DFT results

Crystal  System  Method  Result
product complex of the gas-phase protolysis Mo((CH3)3CN)2(N(CH3)2)2 + CH3OH → Mo((CH3)3CN)2(N(CH3)2)(CH3O) + HN(CH3)2  total electron spin 0  ωB97X-D3(BJ)  H–N distance (bond formed in the reaction) 1.01 Å; H-N Mayer bond order (bond formed by the reaction) 0.94
reactant complex of the gas-phase addition Mo((CH3)3CN)2Cl2 + NH3 → Mo((CH3)3CNH)((CH3)3CN)(NH2)Cl2  total electron spin 0  ωB97X-D3(BJ)  interatomic distance R(H-N) for the bond cleaved during the reaction 1.02 Å; hydrogen-nitrogen bond order from Mayer analysis for the bond that the reaction breaks 0.96; Mo–N distance (bond formed in the reaction) 2.33 Å; Mo-N Mayer bond order (bond formed by the reaction) 0.41; H–N distance (bond formed in the reaction) 3.21 Å; H-N Mayer bond order (bond formed by the reaction) 0.00
transition state (TS) of the gas-phase silylation Ta(N(CH3)2)5 + SiH2Cl2 → Ta(N(CH3)2)4(SiHCl2) + HN(CH3)2  step 2 of 2 on the singlet surface  ωB97X-D3(BJ)  H–N distance (bond formed in the reaction) 1.02 Å; H-N Mayer bond order (bond formed by the reaction) 0.89